Crystal & Symmetry & System & Functional & Remark & Result \\
\hline
ZB GaAs & - & Re replacing Ga, spin state with total moment 1 μB for defect charge +1 and 0 μB for defect charge 0 & hybrid DFT (HSE06) & such values missed their lab check & 0 K emission peak width (FWHM) for capture of a CBM electron by the +1 charge state 0.10 eV; emission FWHM at 0 K for hole capture in charge state 0 0.10 eV \\
bare Mo(110) slab & - & reaction MoCl5 → MoCl4* + Cl* at a full inhibitor layer of hexafluoroacetylacetone (enol) (bound by Hhfac → C5HO2F6* + ½ H2; 2.6 per nm²), A = 1.54 nm², P = 10 Pa & transition-state theory on optB88-vdW//r²SCAN+rVV10 & not checked against measurements; from a constrained structure, not a true saddle; the top may be a constrained point on the way into the layer; with estimated vibrations & activation energy for reaction out of the adsorbed state from the Arrhenius equation at 400 °C 1.08 eV; common logarithm of the forward reaction rate coefficient (per second, from the adsorbed state) at 400 °C 4.1; log10(r_fwd / s⁻¹) per site at 400 °C, reverse reaction neglected -5.1 \\
orthorhombic Hf0.5Zr0.5O2(100) on amorphous SiO2 & - & Zr atom (bonded to 7 O at 2.00 to 2.33 Å; 3.0 Å from the defect's centre; 1.1 Å into the orthorhombic Hf0.5Zr0.5O2 from the interface) at interstitial H (charge +1; 1.4 Å into the amorphous SiO2 from the interface) in a stack & PBEsol ΔSCF on HSE06 geometries & atoms' shifts narrowly missed their lab check; one small model of the interface; the alloy is an ordered stand-in & defect-induced shift in the Zr 3d binding energy of the same atom 0.53 eV; initial-state Zr 3d binding energy shift relative to the same atom in the defect-free structure 0.56 eV; final-state (screening) contribution to the Zr 3d binding energy shift relative to the same atom in the defect-free structure -0.03 eV \\
gas-phase dissociative ionization e⁻ + Se(vinyl) → Se⁺ + C2H3 + 2 e⁻ & - & - & B2GP-PLYP-D3(BJ)//ωB97X-D3(BJ) & not checked against measurements & thermochemical threshold E_th(0 K) 12.79 eV \\
reaction Mo(N(CH3)2)(NH3)* → Mo(N(CH3)2)* + NH3* on Mo/N-terminated β-Mo2N(001) & - & - & optB88-vdW//rev-vdW-DF2 & the same calculation in rev-vdW-DF2 missed its lab check & forward activation barrier from the adsorbed reactant 0.69 eV \\
the transition state in the aqueous oxidation of the Si-Si bond of Si(BH3⁻)(SiH3)(OH)-SiH3 (a cluster model of silicon with boron) by H2O2 & - & 3 further explicit waters, etchant at 1 mol/L, one-step oxidation; at this point: 2 Si-O bonds form, Si-Si breaks, O-O breaks and 5 H transfers & ωB97M-V/SMD//B3LYP-D4 & - & Wiberg bond index of the Si–Si bond to the leaving group 0.73; IAO net charge q(Si) of the central atom 0.72 e; IAO-derived partial atomic charge on the Si being displaced 0.40 e; Wiberg bond index of the forming Si–O bond 0.10 \\
solid-phase Ga2Cl4H2 & - & 2 formula units per primitive cell of the C2/c molecular crystal & rev-vdW-DF2 & this method missed its lab check on differences between like compounds; melting and decomposition are ignored; a very soft mode may overstate the entropy and pressure; this functional's sublimation energies depend on the pseudopotentials & log10 vapour pressure (Pa) at -25 °C -0.7; log10 vapour pressure (Pa) at 25 °C 2.0; log10 vapour pressure (Pa) at 75 °C 3.9; sublimation temperature T_sub at a vapour pressure of 1 mmHg 300 K \\
InGaZnO4 & P2/m, No. 10 & S replacing O, ordered-cation cell, O site, neighbours 1 Ga + 3 In, d_avg = 2.15 Å, M = 1 μB (q = +1), M = 0 μB (q = 0), metastable at q = +1 & hybrid DFT (HSE06) & one charge is never the lowest (negative U) & (0/1+) thermodynamic transition level above the valence band edge 0.49 eV; (0/1+) thermodynamic transition level below the conduction band edge 2.53 eV \\
Pca2₁ Hf0.5Zr0.5O2 with 6.25% Ca on cation sites, compensated by vacancies on 3.12% of O sites & - & (111) film, +2% biaxial strain, one Hf15Zr15Ca2O62 SQS & DFT (r2SCAN) & not checked against measurements & mean static k value at fixed strain 27.0; static dielectric constant perpendicular to the film plane at constant strain 26.7; ⟨ε_∞⟩ 4.72; clamped static relative permittivity along a (long axis) 22.3; ε_22(0), electronic plus ionic, at fixed strain 27.8; static dielectric constant along the polar c axis at fixed strain 31.0 \\
a-InGaZnO (In:Ga:Zn = 1:3:2) & - & O atom (bonded to 2 Ga and 1 Zn; 3.09 Å from the defect) at an O vacancy (charge +2; the missing O was bonded to 2 In and 1 Ga; nearest metals Ga at 2.0 Å, Ga at 2.4 Å, In at 2.4 Å, In at 3.0 Å and Ga at 3.0 Å) & HSE06 on r²SCAN geometries & such values missed their lab check; a learned potential made the glass; includes a lasting rearrangement of the glass; the sign means little, as η is near 1 & ¹⁷O quadrupole coupling constant (C_Q) 5.58 MHz \\
Ru(chd)(CO)3 adsorbed on Ru(10-15) & - & chd: 1,3-cyclohexadiene & detailed balance with unit sticking on RPBE//rev-vdW-DF2 & the same calculation in rev-vdW-DF2 missed its lab check on binding energies; some starts fell apart, so it may be short-lived & log10 of the desorption rate constant in s⁻¹ at 200 °C 6.5; log10 of the desorption rate constant in s⁻¹ at 300 °C 9.0; log10 of the desorption rate constant in s⁻¹ at 400 °C 10.7 \\
amorphous In-Zn oxide (In:Zn = 5:1) & - & Zn atom (neighbours O at 1.84, 1.88 and 1.97 Å; nearest metal In at 3.20 Å; 3.71 Å from the defect) at interstitial H (charge +1; as a hydroxyl; nearest metals In at 2.4 Å, In at 2.5 Å, In at 2.6 Å, In at 2.8 Å and In at 3.3 Å) & LAK on r²SCAN geometries & such values missed their lab check; a learned potential made the glass & C_Q(⁶⁷Zn) 56.2 MHz; quadrupolar asymmetry 0.38 \\
L10 PtCd & - & - & DFT (PBEsol) & - & a-axis length 2.9443 Å; c lattice constant 3.8372 Å \\
reaction WO2Cl2(g) + 5 SiH3CH3(g) → WSi2(s) + SiCl2(g) + 2 SiO(g) + 15/2 H2(g) + 5 CH3(g) & - & - & ωB97M(2) with measured sublimation enthalpies and rev-vdW-DF2's formation energy of the solid & the same calculation in ωB97M-V missed its lab check & heat of reaction at 298 K (ΔH) 12.60 eV \\
gas-phase reaction Si(NMe2)3(OMe) → Si(NMe2)3 + OMe & - & - & a collision-limit estimate on PBE0-D3(BJ) & not checked against measurements & log10 k_∞ (s⁻¹), upper bound, 200 °C -32.4; log10 k_∞ (s⁻¹), upper bound, 300 °C -23.3; log10 k_∞ (s⁻¹), upper bound, 400 °C -16.9 \\
P21/c-HfO2 & - & σ_ij = 0 for all components & r²SCAN+rVV10 & not checked against measurements & ΔE vs. Pca2_1 -44.2 meV per formula unit \\
diamond cubic Si & Fd-3m & Cu on Si's site, charge +1, spin 1, about C3v symmetry, nucleus: Si with 4 Si at 2.35 to 2.39 Å, 3.87 Å from the atom with the most spin, mean of 3 alike & hybrid DFT (HSE06) & the ground state is unsure; the isotropic part lacks core polarization & ²⁹Si a_iso -3.21 MHz; ²⁹Si anisotropic hyperfine parameter b (with A∥ = a + 2b) -1.32 MHz \\
gas-phase dissociation Ru(CO)4(CNMe) → Ru(CO)3(CNMe) + CO & - & CNMe: methyl isocyanide & ωB97M-V//ωB97X-D3(BJ) & not checked against measurements & bond dissociation energy at 0 K 1.29 eV \\
stack of amorphous HfO2 and amorphous SiO2 between TiN(001) electrodes with 1.7 more O per nm² & - & interface 2 (with the amorphous SiO2) & LAK & one small model of the interface; the same calculation in HSE06 failed its lab check & metal–dielectric conduction band offset (CBO) relative to E_F 2.54 eV \\
Ir(111) (clean surface) & - & C atom (bonded to H and 2 C, and to Ir of the surface; C-C 1.44 to 1.45 Å, C-surface Ir 2.34 Å) of intact adsorbed CoCp2, θ = 0.98 nm⁻² & PBEsol ΔSCF on r²SCAN+rVV10 geometries & its lab check passed, but had no case like this; partly dissociated, with a bond stretched by over 18% & binding energy E_b of the carbon 1s level with respect to the Fermi energy after calibration to one experimental line 284.36 eV \\
a-Si3N4 with 4.3 NH2 sites and 4.3 NH sites per nm² of surface & - & surface N atom (bonded to 3 Si, and to Hf of the adsorbate; 1.4 Å below the adsorbate-free surface's top heavy atom) beside intact adsorbed HfI4, θ = 0.86 nm⁻² & PBEsol ΔSCF on r²SCAN+rVV10 geometries & its lab check passed, but had no case like this; one small patch, and a learned potential made the glass; the surface is metastable, as it has a lower form; at best metastable, as a reacted form is lower & N 1s core-level binding energy (CLBE, from the surface's pre-adsorption vacuum level, aligned to one measured peak) 402.13 eV; N 1s binding energy shift relative to the substrate peak 0.97 eV \\
O-assisted conversion of the EtCp ligand on Rh(111) (EtCp* + O* → cyclo[C(CHCH3)CHCHCHCH]* + OH*) & - & - & harmonic transition-state theory on RPBE//rev-vdW-DF2 & the barrier may be too low, as DFT didn't follow the whole path & log10 of the site-normalized forward rate constant in s⁻¹ at unit coverages, 200 °C 3.3; log10 of the site-normalized forward rate constant in s⁻¹ at unit coverages, 300 °C 5.0; log10 of the site-normalized forward rate constant in s⁻¹ at unit coverages, 400 °C 6.2; log10 of the backward rate constant in site⁻¹ s⁻¹ at 300 °C and unit coverages 5.0 \\
anatase TiO2 with 2 W for Ti and 1 Ti vacancy in 8 formula units & - & lowest arrangement found, stress-free, space group P2, the ideal anatase cell's axes a ≤ b, single domain at 0 K and fixed strain & DFT (PBEsol) & the same calculation in r2SCAN+rVV10 missed its lab check; the field probably drives it into or near another form; the cell is polar, so this may be a frozen ferroelectric's response & b-axis large-signal dielectric constant κ for a ±1 MV/cm field swing 64.6; induced polarization ΔP_b at 1 MV/cm (E ∥ b, polarity with the weaker response) 4.03 μC/cm2; energy stored per unit volume in a 1 MV/cm field along the stiffer of the ±b directions 1.91 J/cm³; field-induced polarization at 1 MV/cm along b in the softer sense 7.24 μC/cm2; energy stored per unit volume in a 1 MV/cm field along the softer of the ±b directions 4.14 J/cm³ \\
alpha-quartz SiO2 & - & P replacing Si adjacent to an O-site vacancy, overall spin moment 1 μB when the defect charge is +2, 0 μB when it is +1, metastable arrangement when it is +1 & hybrid DFT (HSE06) & - & configuration-coordinate difference ΔQ between the q = +2 and q = +1 equilibrium geometries 2.31 amu^½ Å; maximum atomic displacement between charge states +2 and +1 0.31 Å \\
a-InGaZnO (In:Ga:Zn = 1:1:4) & - & O atom (bonded to 1 In, 2 Ga and 1 Zn; 3.56 Å from the defect) at an O vacancy holding two H (charge +2; as one H on metal and a hydroxyl; the missing O was bonded to 1 In and 3 Zn; nearest metals Zn at 1.9 Å, Zn at 2.0 Å, Zn at 2.4 Å, In at 2.6 Å and Ga at 3.1 Å) & HSE06 on r²SCAN geometries & such values missed their lab check; a learned potential made the glass & ¹⁷O quadrupole coupling constant (C_Q) -2.25 MHz \\
aqueous cleavage of the Si-N bond of Si(OPO(OH)2)(OH)2-NHSiH3 (a cluster model of nitride in phosphoric acid) by OH⁻ & - & 3 added explicit waters, c(etchant) = 1 mol/L, along the associative path & PBE0-D3(BJ)/SMD//B3LYP-D4 & this method missed its lab check; the change with temperature is unreliable; ωB97M-V's Si-N barriers are far below those from measured etch rates & base-10 logarithm of the per-bond Eyring rate in s⁻¹ at 80 °C and an etchant concentration of 1 mol L⁻¹ 3.6 \\
gas-phase addition pathway from MoO2F2 + SiH4 to MoH(O)(SiH3O)F2 & - & - & ωB97M-V//ωB97X-D3(BJ) & not checked against measurements & activation enthalpy at 298 K relative to the separated reactants on the singlet surface 72.9 kJ mol⁻¹ \\
gas-phase reaction Ag(Me-amd) + H2O → Ag(OH) + HMe-amd & - & Me-amd: N,N'-dimethylacetamidinato & transition-state theory on PBE0-D3(BJ) & not checked against measurements; the saddle lies below the separated products; the reactants first form a complex; the barrier from the reactants' complex may be much higher & log10 of the rate per molecule in s⁻¹ at a co-reactant partial pressure of 100 Pa and 200 °C 2.2; log10 of the rate per molecule in s⁻¹ at a co-reactant partial pressure of 100 Pa and 300 °C 3.1; log10 of the rate per molecule in s⁻¹ at a co-reactant partial pressure of 100 Pa and 400 °C 3.8 \\
polar orthorhombic ZrO2 & - & Ag interstitial & DD-RSH-CAM & a lower state may be missing; the carriers may be the host's own; this method missed its lab check on levels & ZPL energy for electron capture by the +2 charge state 4.58 eV; lattice relaxation energy for electron capture by the +2 charge state 1.20 eV; mean energy of the phonons coupled to electron capture by a center of charge +2 70 meV; Huang–Rhys factor (lower bound) for electron capture in the +2 charge state 17.0; classical energy barrier to non-radiative electron capture by the defect in charge state +2 2.38 eV; PL peak position for radiative electron capture by the +2 charge state 3.38 eV \\
the aqueous equilibrium [Sb(OH)4]⁻ + C3H4O4 ⇌ [Sb(C3H2O4)(OH)2(H2O)]⁻ + H2O & - & ligand, in any protonation state: malonate & DLPNO-CCSD(T)/CBS//B3LYP-D4 plus ωB97M-V/SMD solvation with no outer waters & not checked against measurements, and ωB97M-V/SMD's mean absolute error on binding constants is 8.1 log units & log K_eq at 25 °C 10.3 \\
PtGe & Pnma & slip by [001] on (010), between atomic planes 1.86 Å apart, axes b < a < c & LDA on r²SCAN geometries & not checked against measurements & γ_us (normal relaxation only) 1512 mJ/m² \\
SiI3CH3 adspecies on the Si termination of NbSi2(10-12) & - & - & rev-vdW-DF2 & an adsorbed state has a lower form, perhaps behind a barrier & smallest bond length between I of the adsorbate and Nb of the surface 3.06 Å; intra-adsorbate C–H bond length 1.10 Å; intra-adsorbate C–Si bond length 1.87 Å; longest silicon-iodine bond length in the adsorbate 2.54 Å \\